First-principles data

Calculations on Lu₂BN [Cmcm, No. 63] with PBE yield a formation energy per atom of -1.04 eV/atom.

With Boltzmann equation in PET-MAD (on a structure that the potential relaxed and DFT didn't), we obtain for PdSeS [Pca21] (temperature: 300) an orientationally averaged κ_ph at T = 300 K from the BTE with MLIP force constants of 8.10 W m-1 K-1, a κ_L along the highest-κ_L direction (BTE, MLIP, 300 K) of 13.30 W m-1 K-1, a lattice thermal conductivity along the least conductive direction at 300 K (BTE, machine-learned potential) of 0.40 W m-1 K-1, a lattice thermal conductivity anisotropy ratio κ_max/κ_min at 300 K (BTE, machine-learned potential) of 35.54, an average lattice thermal conductivity without isotope scattering at 300 K from the Boltzmann transport equation with a machine-learned interatomic potential of 8.30 W m-1 K-1 and a MLIP-BTE average phonon linewidth normalized by frequency at 300 K of 0.9 %.

With HSE06, we obtain for HgTaS₂ [P6̄m2, No. 187] a largest local moment of 0.33 Bohr magnetons and a μ_0M_s of 0.08 T.

With PBE, we obtain for SrNiSb [P6̄m2, No. 187] (compare: mixture) a band-gap energy calculated with the Perdew–Burke–Ernzerhof functional of 0.00 eV.